{"compound": "RuAl", "space_group": "Pm-3m", "system": "Ta on Al's site at the antiphase boundary on (110), with a shift of 1/2[1-11], after sliding sideways from the ideal structure", "method": "r²SCAN", "remark": "not checked against measurements", "segregation energy (on the site nearest the fault plane, negative if bound) [eV]": 0.249, "segregation energy (on the lowest site near the fault, negative if bound) [eV]": -0.003}
{"compound": "Cl_Si in IrSi(011) (Si termination, depth 1.5 Å)", "system": "b < a < c setting", "method": "r2SCAN+rVV10 on rescaled rev-vdW-DF2 geometries", "remark": "the same calculation in rev-vdW-DF2 missed its lab check on pure metals; metastable, as the impurity lies over 1 eV lower away from the site; reference state: a whole plane shifted sideways, so it may depend on the slab's size", "segregation energy (from the like site 4.5 Å deep, negative if this site is favored) [eV]": -0.11}
{"compound": "InN", "space_group": "P63mc", "system": "As on N's site at the I2 stacking fault on (0001), charge 0", "method": "r²SCAN", "remark": "not checked against measurements", "segregation energy (on the site nearest the fault plane, negative if bound) [eV]": -0.145, "change in the fault energy per 1% of sites (estimated for a dilute random solution) [mJ/m²]": -1.9}
{"compound": "elemental ruthenium", "space_group": "P6_3/mmc", "system": "Y_Ru at the unstable stacking fault along the 1/3[1-100] slip path on (0001)", "method": "RPBE on r2SCAN geometries", "remark": "not checked against measurements; the reference site may not be converged", "segregation energy (on the site nearest the fault plane, negative if bound) [eV]": -1.038}
{"compound": "GaN", "space_group": "P63mc", "system": "Sn on Ga's site at the inversion domain boundary of the type IDB* on (10-10), charge +1", "method": "PBEsol on r2SCAN geometries", "remark": "not checked against measurements", "segregation energy (on the site nearest the fault plane, negative if bound) [eV]": 0.063, "segregation energy (on the lowest site near the fault, negative if bound) [eV]": -0.012}
{"compound": "elemental rhodium", "space_group": "Fm-3m", "system": "Bi_Rh at the unstable stacking fault along the 1/6[11-2] slip path on (111)", "method": "PBEsol on r2SCAN geometries", "remark": "not checked against measurements", "segregation energy (on the site nearest the fault plane, negative if bound) [eV]": -0.296}
{"compound": "substitutional Sn at the Ni site 0.3 Å below the Ni/Si-terminated NiSi(111) surface", "system": "b < a < c setting, Sn relaxes off-site", "method": "rev-vdW-DF2", "remark": "this method missed its lab check on pure metals; metastable, as the impurity lies lower away from the site; reference state: metastable, as a structure with a displaced host atom lies over 1 eV lower", "segregation energy (from the like site 4.0 Å deep, negative if this site is favored) [eV]": -3.05}
{"compound": "SiC", "space_group": "F-43m", "system": "Sc on Si's site at the intrinsic stacking fault on (111), charge -1", "method": "r2SCAN (VASP)", "remark": "not checked against measurements; uncertain by about 0.01 eV from the potential step across the fault", "segregation energy (on the site nearest the fault plane, negative if bound, from the side of the polar fault on which the guest's energy is lower) [eV]": -0.153}
{"compound": "platinum", "space_group": "Fm-3m", "system": "tungsten on a platinum site at a coherent twin boundary (CTB) on (111)", "method": "PBEsol on r2SCAN geometries", "remark": "not checked against measurements; the reference site may not be converged", "segregation energy (on the site nearest the fault plane, negative if bound) [eV]": -0.061}
{"compound": "aluminium nitride", "space_group": "P6_3mc", "system": "N monovacancy at an IDB*-type inversion domain boundary on the (10-10) plane, net charge +1 e", "method": "PBEsol on r2SCAN geometries", "remark": "not checked against measurements", "segregation energy (on the site nearest the fault plane, negative if bound) [eV]": -0.199}
{"compound": "IrAl", "space_group": "Pm-3m", "system": "Ta on Al's site at the antiphase boundary on (110), with a shift of 1/2[1-11], after sliding sideways from the ideal structure", "method": "r²SCAN", "remark": "not checked against measurements; the reference site may not be converged", "segregation energy (on the site nearest the fault plane, negative if bound) [eV]": -1.232}
{"compound": "one C atom filling a single Si vacancy 3.0 Å beneath the Co/Si-terminated (100) facet of CoSi", "system": "C shifts off the site during geometry optimization", "method": "RPBE on rescaled rev-vdW-DF2 geometries", "remark": "the same calculation in rev-vdW-DF2 missed its lab check on pure metals", "segregation energy (from the like site 4.4 Å deep, negative if this site is favored) [eV]": -0.12}